* uranium digermanide [Cmmm]: r²SCAN density of states at the Fermi level 0.54 per eV per atom
* Rh3Ti2Zr3 [Immm]: r²SCAN density of states at the Fermi level 0.78 per eV per atom
* MgZrCuAu [F-43m]: r²SCAN density of states at the Fermi level 0.41 per eV per atom
* Ba2SrZn2 [P4/mbm]: r²SCAN density of states at the Fermi level 0.69 per eV per atom